Computed values

When Sr2ZnTeO6 (P21/c) is calculated with the study of doping limits (r2SCAN, against HSE06's band edges), the p-type doping limit above the valence-band top is 1.22 eV, the n-type doping limit below the conduction-band bottom is -0.03 eV and the lower doping limit is -0.03 eV.

We ran the study of doping limits (r2SCAN, against HSE06's band edges) on HfO$_{6}$Ra$_{2}$Ti (Fm$\bar{3}$m, no. 225) and found that its p-type doping limit above the valence-band top is 1.01 eV and its n-type doping limit below the conduction-band bottom is -0.26 eV.

When Ba$_{3}$Cu$_{2}$InO$_{5}$ScTe$_{2}$ (C2/m, no. 12) is calculated with the study of doping limits (r2SCAN, against HSE06's band edges), the p-type doping limit above the valence-band top is -0.82 eV and the n-type doping limit below the conduction-band bottom is 1.21 eV.

When Ra2BaTe3 (P-3m1) is calculated with the study of doping limits (r2SCAN, against HSE06's band edges), the p-type doping limit above the valence-band top is -0.24 eV, the n-type doping limit below the conduction-band bottom is -1.20 eV and the higher doping limit is -0.24 eV.

We ran the study of doping limits (r2SCAN+rVV10, against HSE06's band edges) on In2GeS2 (P-3m1) and found that its p-type doping limit above the valence-band top is -0.30 eV and its n-type doping limit below the conduction-band bottom is -0.64 eV.

We ran the study of doping limits (r2SCAN+rVV10, against HSE06's band edges) on As$_{3}$HSi$_{5}$ (P$\bar{3}$m1, no. 164) and found that its p-type doping limit above the valence-band top is -0.24 eV, its n-type doping limit below the conduction-band bottom is -0.40 eV and its lower doping limit is -0.40 eV.

We ran the study of doping limits (r2SCAN, against HSE06's band edges) on Cu$_{2}$GeS$_{4}$Sr (I$\bar{4}$2m, no. 121) and found that its p-type doping limit above the valence-band top is -0.50 eV and its n-type doping limit below the conduction-band bottom is 1.40 eV.

When Na3Be2ZnP3 (Cmcm) is calculated with the study of doping limits (r2SCAN, against HSE06's band edges), the p-type doping limit above the valence-band top is -0.36 eV, the n-type doping limit below the conduction-band bottom is -0.12 eV and the higher doping limit is -0.12 eV.

We ran the study of doping limits (r2SCAN, against HSE06's band edges) on As$_{3}$B$_{4}$P (Pmn2$_{1}$, no. 31) and found that its p-type doping limit above the valence-band top is -1.21 eV and its n-type doping limit below the conduction-band bottom is -0.13 eV.

We ran the study of doping limits (r2SCAN+rVV10, against HSE06's band edges) on As$_{3}$GaIn$_{2}$ (P3m1, no. 156) and found that its p-type doping limit above the valence-band top is -0.69 eV and its n-type doping limit below the conduction-band bottom is -1.00 eV.

We ran the study of doping limits (r2SCAN, against HSE06's band edges) on Ba$_{2}$F$_{2}$S (P$\bar{3}$m1, no. 164) and found that its p-type doping limit above the valence-band top is 0.70 eV, its n-type doping limit below the conduction-band bottom is 0.38 eV and its higher doping limit is 0.70 eV.

When Ir<sub>5</sub>Al<sub>6</sub>Zn<sub>6</sub>BiO<sub>24</sub> (P-3m1) is calculated with the study of doping limits (r2SCAN, against HSE06's band edges), the p-type doping limit above the valence-band top is -1.38 eV and the n-type doping limit below the conduction-band bottom is 4.22 eV.

We ran the study of doping limits (r2SCAN, against HSE06's band edges) on calcium metatantalate (CaTa$_{2}$O$_{6}$) (P$\bar{3}$1m, no. 162) and found that its p-type doping limit above the valence-band top is 1.80 eV and its n-type doping limit below the conduction-band bottom is 0.46 eV.

We ran the study of doping limits (r2SCAN, against HSE06's band edges) on O$_{3}$PdSr (Cmcm, no. 63) and found that its p-type doping limit above the valence-band top is -0.41 eV and its n-type doping limit below the conduction-band bottom is 0.01 eV.

We ran the study of doping limits (r2SCAN, against HSE06's band edges) on KBiTeO6 (P312) and found that its p-type doping limit above the valence-band top is 2.53 eV.

When Hf$_{2}$O$_{6}$Sn (P4$_{2}$/mnm, no. 136) is calculated with the study of doping limits (r2SCAN, against HSE06's band edges), the p-type doping limit above the valence-band top is 0.79 eV and the n-type doping limit below the conduction-band bottom is 0.48 eV.